Calculated properties

According to r2SCAN+rVV10, Ba2CuO2I (No. 11) has a number of electrons in occupied 5p states per I atom of 5.7 and an occupied I 5p band centre relative to the VBM of -2.75 eV. At the r2SCAN level, ZrMnSb2 (P-3m1) shows a number of electrons in occupied 5p states per Sb atom of 3.8 and a band center ε_5p − E_F of occupied Sb states of -3.01 eV. According to r2SCAN, BaMg2RuGa (No. 123) has a number of electrons in occupied 4p states per Ga atom of 2.7 and a band center ε_4p − E_F of occupied Ga states of -1.78 eV. According to r2SCAN+rVV10, Ca2NiZn (No. 160) has a number of electrons in occupied 3d states per Ni atom of 9.2, a band center ε_3d − E_F of occupied Ni states of -1.61 eV, a number of electrons in occupied 3d states per Zn atom of 10 and a band center ε_3d − E_F of occupied Zn states of -7.42 eV. According to r2SCAN, FeAsSe (No. 31) has a number of electrons in occupied 4p states per Se atom of 4.3 and a band center ε_4p − E_F of occupied Se states of -4.55 eV. According to r2SCAN, Ag5TeO5 (No. 12) has a number of electrons in occupied 4d states per Ag atom of 9.8, a band center ε_4d − E_F of occupied Ag states of -3.50 eV, a number of electrons in occupied 5s states per Te atom of 0.7, a band center ε_5s − E_F of occupied Te states of -11.13 eV, a number of electrons in occupied 5p states per Te atom of 1.2 and a band center ε_5p − E_F of occupied Te states of -7.16 eV. According to r2SCAN, Sr2Zn4Sn3Bi (No. 115) has a number of electrons in occupied 3d states per Zn atom of 10, a band center ε_3d − E_F of occupied Zn states of -7.83 eV, a number of electrons in occupied 5s states per Sn atom of 1.7, a band center ε_5s − E_F of occupied Sn states of -7.61 eV, a number of electrons in occupied 5p states per Sn atom of 3.9 and a band center ε_5p − E_F of occupied Sn states of -2.70 eV. According to r2SCAN+rVV10, Eu(H2PO4)2 (No. 1) has a number of electrons in occupied 5d states per Eu atom of 0.7, an occupied Eu 5d band centre relative to the VBM of -8.06 eV, a number of electrons in occupied 4f states per Eu atom of 7.0, an occupied Eu 4f band centre relative to the VBM of -0.07 eV, a number of electrons in occupied 1s states per H atom of 0.1 and an occupied H 1s band centre relative to the VBM of -9.55 eV. At the r2SCAN level, Ti2Ir3Al (No. 65) shows a number of electrons in occupied 3d states per Ti atom of 2.8, a band center ε_3d − E_F of occupied Ti states of -3.34 eV, a number of electrons in occupied 5d states per Ir atom of 8.0, a band center ε_5d − E_F of occupied Ir states of -3.89 eV, a number of electrons in occupied 3p states per Al atom of 2.3 and a band center ε_3p − E_F of occupied Al states of -4.93 eV. At the r2SCAN level, Fe3Pd2Pt2 (No. 12) shows a number of electrons in occupied 3d states per Fe atom of 6.5, a band center ε_3d − E_F of occupied Fe states of -3.31 eV, a number of electrons in occupied 4d states per Pd atom of 9.3, a band center ε_4d − E_F of occupied Pd states of -3.08 eV, a number of electrons in occupied 5d states per Pt atom of 9.1 and a band center ε_5d − E_F of occupied Pt states of -3.58 eV. According to r2SCAN, ZrNiRuZn (Pmmm) has a number of electrons in occupied 3d states per Zn atom of 9.9 and a band center ε_3d − E_F of occupied Zn states of -7.43 eV. At the r2SCAN+rVV10 level, MgSe (No. 160) shows a number of electrons in occupied 4p states per Se atom of 5.4 and an occupied Se 4p band centre relative to the VBM of -1.37 eV. At the r2SCAN level, CuAg2Au2Zn (Pmc21) shows a number of electrons in occupied 3d states per Cu atom of 9.8, a band center ε_3d − E_F of occupied Cu states of -2.72 eV, a number of electrons in occupied 4d states per Ag atom of 9.9, a band center ε_4d − E_F of occupied Ag states of -4.91 eV, a number of electrons in occupied 5d states per Au atom of 9.8 and a band center ε_5d − E_F of occupied Au states of -4.84 eV. According to r2SCAN+rVV10, KAuPTe3 (No. 12) has a number of electrons in occupied 5s states per Te atom of 1.9, an occupied Te 5s band centre relative to the VBM of -10.96 eV, a number of electrons in occupied 5p states per Te atom of 4.4 and an occupied Te 5p band centre relative to the VBM of -2.55 eV. At the r2SCAN level, LaRh2Bi (No. 166) shows a number of electrons in occupied 5d states per La atom of 2.0, a band center ε_5d − E_F of occupied La states of -2.70 eV, a number of electrons in occupied 4f states per La atom of 0.2, a band center ε_4f − E_F of occupied La states of -1.82 eV, a number of electrons in occupied 4d states per Rh atom of 8.5 and a band center ε_4d − E_F of occupied Rh states of -2.24 eV. According to r2SCAN, Sc2Al3 (No. 43) has a number of electrons in occupied 3d states per Sc atom of 1.9, a band center ε_3d − E_F of occupied Sc states of -1.40 eV, a number of electrons in occupied 3p states per Al atom of 2.4 and a band center ε_3p − E_F of occupied Al states of -2.84 eV.